DFT results

Crystal & Symmetry & System & Method & Remark & Result & observed \\
\hline
face-centered cubic titanium & - & (110) surface plane, 7.2 Å thick film & rev-vdW-DF2 & doubtful: it includes the strain energy of another functional's geometry & surface energy γ 2.07 J m⁻² & Ti (phase not stated): mean surface energy 1.69 J/m² (at the melting point) \\
Janus PtSSe & P3m1 & sheet, 1 layer & rev-vdW-DF2 & - & ΔE_f -0.33 eV per atom & - \\